Simulation summary

Calculations on the (101) surface of SrAu2O4 (I41/a) with r2SCAN (remark: may be polar) yield a γ_surf of 1.54 J/m^2.
With a fit to the RPA's screening (on r2SCAN's bands), we obtain for As2Se5 (Fdd2) a screening parameter of 1.11 Å⁻¹.
With r2SCAN+rVV10, we obtain for AgCuZnGeTe4 (#82) an average volume per atom of 28.4 Å³/atom.
Calculations on ScIn3S6 (#141) with r2SCAN yield an average volume per atom of 23.7 Å³/atom.
With isotropic Eliashberg theory in r2SCAN, we obtain for Zr2SnN (#194) a r2SCAN-based critical temperature within the isotropic Migdal–Eliashberg formalism of 2.2 K.
With r2SCAN, we obtain for ZrSi2O6 (#15) a formation enthalpy of -3.23 eV per atom.
With AMSET without the carriers' screening of phonons (r2SCAN's bands fitted to HSE06's, with spin-orbit coupling), we obtain for MgCd2ZnSe4 (#82) an n-type carrier mobility at 900 K computed with AMSET of 65 cm²/Vs, a peak n-type thermoelectric power factor S²σ at 900 K from AMSET of 4.3 μW/(cm K²), an AMSET thermopower at n = 10¹⁹ cm⁻³ and T = 900 K of -210 μV/K, a maximum figure of merit zT under electron doping at 900 K using an assumed lattice thermal conductivity of 0.31, an electron drift mobility along the second-best axis at T = 900 K from AMSET of 64 cm²/Vs and a polar optical phonon scattering rate of electrons in the pure crystal at 900 K of 147.2 per ps.
With r2SCAN, we obtain for Ba3AgCd2In (#63) a modulus of rigidity of 12 GPa and a Young's modulus (Y) of 31 GPa.